Simulation summary

PET-OMAD-S (machine-learned potential) predicts that Mg4SSeTe2 [P3m1, no. 156] has a second-order elastic constant C44 of 11.14 GPa, a Poisson's ratio (Hill) of 0.362, a longitudinal wave velocity of the polycrystalline aggregate of 4.125 km s⁻¹, a speed of sound (shear waves, polycrystal) of 1.916 km s⁻¹ and a Debye temperature from elastic wave velocities of 210.2 K.
PET-MAD-S 1.6 (machine-learned potential) gives Hg3Zn3SeTe5 [P3m1, no. 156] a second-order elastic constant C44 of 15.13 GPa, a Poisson's ratio (Hill) of 0.326, a longitudinal wave velocity of the polycrystalline aggregate of 3.139 km s⁻¹, a speed of sound (shear waves, polycrystal) of 1.596 km s⁻¹ and a Debye temperature from elastic wave velocities of 169.6 K.
MACE-MPA-0 (machine-learned potential) gives YTi3Al8 [R3m, no. 160] a second-order elastic constant C44 of 72.53 GPa, a Poisson's ratio (Hill) of 0.247, a longitudinal wave velocity of the polycrystalline aggregate of 7.666 km s⁻¹, a speed of sound (shear waves, polycrystal) of 4.445 km s⁻¹ and a Debye temperature from elastic wave velocities of 570.0 K.
MACE-MPA-0 (machine-learned potential) predicts that BaSrS2O8 [P-3m1, no. 164] has a second-order elastic constant C44 of 26.75 GPa, a Poisson's ratio (Hill) of 0.318, a longitudinal wave velocity of the polycrystalline aggregate of 4.817 km s⁻¹, a speed of sound (shear waves, polycrystal) of 2.486 km s⁻¹ and a Debye temperature from elastic wave velocities of 318.1 K.
GGA-PBEsol gives Y2Sc2CSn2 [I4/mmm, no. 139] a second-order elastic constant C44 of 32.11 GPa, a Poisson's ratio (Hill) of 0.234, a longitudinal wave velocity of the polycrystalline aggregate of 5.258 km s⁻¹, a speed of sound (shear waves, polycrystal) of 3.099 km s⁻¹ and a Debye temperature from elastic wave velocities of 363.1 K.
PET-MAD-S 1.6 (machine-learned potential) predicts that Ti3Nb3Au2 [R32, no. 155] has a second-order elastic constant C44 of 79.99 GPa, a Poisson's ratio (Hill) of 0.320, a longitudinal wave velocity of the polycrystalline aggregate of 4.954 km s⁻¹, a speed of sound (shear waves, polycrystal) of 2.547 km s⁻¹ and a Debye temperature from elastic wave velocities of 329.6 K.
SevenNet-0 (machine-learned potential) gives Mn3Si [P63/mmc] (remark: not the ground state) a second-order elastic constant C44 of 33.24 GPa, a Poisson's ratio (Hill) of 0.394, a longitudinal wave velocity of the polycrystalline aggregate of 5.110 km s⁻¹, a speed of sound (shear waves, polycrystal) of 2.138 km s⁻¹ and a Debye temperature from elastic wave velocities of 321.9 K.
MACE-MPA-0 (machine-learned potential) predicts that Ti3Ir2NiAl3 [P-62m, no. 189] has a second-order elastic constant C44 of 82.77 GPa, a Poisson's ratio (Hill) of 0.296, a longitudinal wave velocity of the polycrystalline aggregate of 5.367 km s⁻¹, a speed of sound (shear waves, polycrystal) of 2.889 km s⁻¹ and a Debye temperature from elastic wave velocities of 390.9 K.
MACE-MPA-0 (machine-learned potential) gives Ti4ZnInC2 [P-6m2, no. 187] a second-order elastic constant C44 of 68.24 GPa, a Poisson's ratio (Hill) of 0.274, a longitudinal wave velocity of the polycrystalline aggregate of 6.393 km s⁻¹, a speed of sound (shear waves, polycrystal) of 3.568 km s⁻¹ and a Debye temperature from elastic wave velocities of 484.0 K.
MACE-MPA-0 (machine-learned potential) predicts that ZnSnPAs [R3m] has a second-order elastic constant C44 of 15.25 GPa, a Poisson's ratio (Hill) of 0.305, a longitudinal wave velocity of the polycrystalline aggregate of 4.055 km s⁻¹, a speed of sound (shear waves, polycrystal) of 2.149 km s⁻¹ and a Debye temperature from elastic wave velocities of 244.9 K.
GGA-PBEsol gives Hg4SSe3 [P-4m2, no. 115] a second-order elastic constant C44 of 21.89 GPa, a Poisson's ratio (Hill) of 0.376, a longitudinal wave velocity of the polycrystalline aggregate of 3.032 km s⁻¹, a speed of sound (shear waves, polycrystal) of 1.353 km s⁻¹ and a Debye temperature from elastic wave velocities of 149.4 K.
PET-OMAD-S+D3(BJ) (machine-learned potential) predicts that Hf2SnSSe5 [P3m1] has a second-order elastic constant C44 of 17.54 GPa and a Poisson's ratio (Hill) of 0.237.
HSE03 gives NbCo2Cu [Fm-3m] (remark: doubtful: a missing or small moment may come from starting with too little spin, or none) a second-order elastic constant C44 of 136.3 GPa.
HSE predicts that Hf2MoAu [Fm-3m] has a second-order elastic constant C44 of 74.42 GPa, a Poisson's ratio (Hill) of 0.328, a longitudinal wave velocity of the polycrystalline aggregate of 4.178 km s⁻¹, a speed of sound (shear waves, polycrystal) of 2.115 km s⁻¹ and a Debye temperature from elastic wave velocities of 266.4 K.
PET-OMAD-S (machine-learned potential) gives Ge5S4Se [R-3m, no. 166] a second-order elastic constant C44 of 60.70 GPa, a Poisson's ratio (Hill) of 0.277, a longitudinal wave velocity of the polycrystalline aggregate of 4.935 km s⁻¹, a speed of sound (shear waves, polycrystal) of 2.741 km s⁻¹ and a Debye temperature from elastic wave velocities of 337.6 K.
PET-MAD-S 1.6 (machine-learned potential) predicts that Sr2PdCuN [P4/mmm] has a second-order elastic constant C44 of 26.03 GPa, a Poisson's ratio (Hill) of 0.263, a longitudinal wave velocity of the polycrystalline aggregate of 4.545 km s⁻¹, a speed of sound (shear waves, polycrystal) of 2.578 km s⁻¹ and a Debye temperature from elastic wave velocities of 310.7 K.